First-principles data

- isolated slab with 8 metal-atom layers built from bulk ferroelectric Pca21 Hf0.5Zr0.5O2 in the (011) orientation, c-axis polarization, plane-by-plane Hf/Zr alternation, top and bottom each with 3 NH in place of O per 37 Å² cell: r2SCAN+rVV10 (remark: not checked against measurements; it may have no barrier to the lower form; only metastable) expansion (+) or contraction (−) of the 4–5 cation layer spacing relative to bulk (numbering starts at the face the polarization points toward) -0.4 %, expansion (+) or contraction (−) of the 5–6 cation layer spacing relative to bulk (numbering starts at the face the polarization points toward) -3.1 %, expansion (+) or contraction (−) of the 6–7 cation layer spacing relative to bulk (numbering starts at the face the polarization points toward) 6.6 %
- baddeleyite (zirconia), Sr_Zr, net magnetization 1 μB (q = +1), 0 μB (q = 0): DD-r2SCAN (remark: the same atoms are lower as another defect; the host also self-traps holes; from an extrapolated curve; such barriers missed their lab check, and real ones can be far lower) classical hole capture barrier at charge 0 from the configuration coordinate diagram 0.01 eV, ΔEb for h⁺ capture (Marcus), initial charge state 0 0.01 eV
- hexagonal lanthanum oxide (P-3m1), Ni_La, charge -1, spin 1, about C3v symmetry, nucleus: Ni with 4 O at 2.00 to 2.03 Å, part of the defect and with the most spin: r2SCAN on HSE06 geometries (remark: transition-metal guests' couplings missed their lab check; much of the isotropic part may be the PAW potential's error; the orbital term is left out, and may be large) ⁶¹Ni isotropic hyperfine coupling constant a_iso 37.6 MHz
- MoSi2 (I4/mmm), Mn migration by the interstitial mechanism: RPBE on r2SCAN geometries magnetic moment of Mn at the transition state 1.91 μ_B
- amorphous InGaO_x (In/Ga = 1/2), O atom (bonded to 1 In and 3 Ga; 3.56 Å from the defect) at an O vacancy holding one H (charge -1; as H on metal; the missing O was bonded to 1 In and 2 Ga; nearest metals Ga at 1.7 Å, Ga at 1.9 Å, In at 2.2 Å, In at 3.2 Å and Ga at 3.5 Å): LAK on r2SCAN geometries (remark: such values missed their lab check; a learned potential made the glass; the structure isn't a minimum in HSE06; metals trap two of the electrons, and in HSE06 such forms are almost never as stable as charge +1) NQCC C_Q for ¹⁷O 4.01 MHz
- amorphous GaZnO_x (Ga/Zn = 1/5), Zn atom (bonded to 5 O; 3.58 Å from the defect) at an O vacancy (charge 0; the missing O was bonded to 4 Zn; nearest metals Zn at 1.6 Å, Zn at 1.7 Å, Zn at 1.9 Å, Zn at 2.4 Å and Zn at 3.1 Å): HSE06 on r2SCAN geometries (remark: such values missed their lab check; a learned potential made the glass) nuclear quadrupole coupling constant C_Q of ⁶⁷Zn 14.0 MHz
- cleavage of the Si–Si bond in the Si cluster model Si(SiH3)(OH)2-SiH3 by aqueous HF2⁻, extra explicit waters: 4, etchant: 1 M, mechanism: associative: LC-ωPBE-D3(BJ)/SMD//B3LYP-D4 (remark: this method missed its lab check) G_rel of intermediate 3 (bond cleaved, new substituent on the central atom, 25 °C, zero at isolated reactants) 48.5 kJ/mol, ΔG of the product complex vs. separated reactants (25 °C) -89.7 kJ/mol
- polar orthorhombic (Pca21) HfO2 with Li on 6.25% of the cation sites and compensating vacancies on 4.69% of the O sites, stress-free, one quasi-random Hf30Li2O61 cell: HSE06 on r2SCAN+rVV10 geometries (remark: not checked against measurements) calculated VBM–CBM gap (counting any defect levels) 5.67 eV
- bare Cu2O (111) substrate, surface Cu atom (bonded to O, and to Cl of the adsorbate; 0.7 Å below the adsorbate-free surface's top heavy atom; Cu-O 1.85 Å, Cu-adsorbate Cl 2.10 Å) beside reacted Si(nPr)Cl3 (split into C3H7Cl2Si (on Cu and O) and Cl (on Cu)), surface coverage 0.81 nm⁻²: r2SCAN on r2SCAN+rVV10 geometries (remark: another termination may be more stable; the surface is metastable, as it has a lower form; includes a rearrangement of the slab; other products may be lower) net Bader charge of the copper atom in the ground state 0.50 e, Cu Bader charge (core-hole state, incl. hole charge) 1.04 e
- AlGaSb2 (P-4m2), B_Al, ordered alloy, under the most favorable growth conditions for the defect, Δμ_B = 0 eV and Δμ_Al = -0.48 eV relative to the elemental phases: r2SCAN+rVV10 with HSE06 band edges (remark: the defect may not keep this charge in a larger cell; not checked against measurements) formation energy at the VBM for charge state -1 3.24 eV
- Pt(111)/w-Al0.67Sc0.33N(0001)/Pt(111) capacitor in short circuit, 8 cation planes thick, ordered alloy with zigzag chains of the rarer cation, fcc Pt strained to fit the film, abrupt single-domain model, polarized from bottom to top, with one N moved from the film's outermost layer into the electrode at the top interface, one per 55 Å², neutral cell: RPBE on r2SCAN+rVV10 geometries (remark: not checked against measurements) reaction energy for nitrogen transfer from the film into the electrode 3.30 eV
- cubic yttrium oxide (Ia-3), B_i: r2SCAN (remark: this charge state isn't settled) shortest B–O bond length, q = -2 1.43 Å, shortest B–O bond length, q = -3 1.49 Å
- surface reaction SiHCl3* → SiCl3* + H* over PtSi(011), Si-terminated, axes b < a < c, with a preadsorbed F density of 5.1 per nm², 1.58 nm² surface supercell: harmonic transition-state theory on optB88-vdW//rev-vdW-DF2 (remark: the same calculation in rev-vdW-DF2 missed its lab check on clean surfaces' barriers; may be too fast, as any rise to the separated fragments isn't counted) base-10 logarithm of the forward reaction rate constant in s⁻¹ at 200 °C 2.8, base-10 logarithm of the forward reaction rate constant in s⁻¹ at 300 °C 4.3, base-10 logarithm of the forward reaction rate constant in s⁻¹ at 400 °C 5.4, log10 γ (reaction probability per gas-phase collision with the surface, no blocking by the layer, 300 °C) -8.0
- unsupported 6-cation-layer ZrO2 (001) slab cleaved from the monoclinic P21/c phase, 2×1, no adsorbates, 2 Nd_Zr + 1 V_O / 54 Å², dopants mid-film: LDA on r2SCAN+rVV10 geometries (remark: not checked against measurements; the doped film is only metastable; includes a rearrangement of a face) energy of solution of Nd from hexagonal Nd2O3, releasing monoclinic ZrO2 0.224 eV per Nd, vacuum-level step change abs(ΔE_vac(doped) − ΔE_vac(undoped)) 0.51 eV
- interstitial H in amorphous In-Ga-Sn-Zn oxide (In:Ga:Sn:Zn = 2:1:1:2), 145-atom sample no. 2, Fermi level at the conduction band minimum, against ½H2: HSE06 (remark: a learned potential made the glass; not checked against measurements) minimum formation energy among the sites for charge +1 -1.10 eV, ΔEf(q = -1) at the lowest-energy site, with q = -1 limited to the hydride 1.40 eV
- 4H-silicon carbide, (O_i–Sc_Si) defect complex, 4H polytype, charge 0, spin 1/2, on the quasi-cubic site of Si, about Cs symmetry, nucleus: Si with 1 O at 1.66 Å and 3 C at 1.84 to 1.86 Å, 2.66 Å from the atom with the most spin: HSE06 (remark: the isotropic part lacks core polarization) ²⁹Si Fermi contact term -34.8 MHz, axial component b of the ²⁹Si hyperfine tensor (A∥ = a + 2b) -4.51 MHz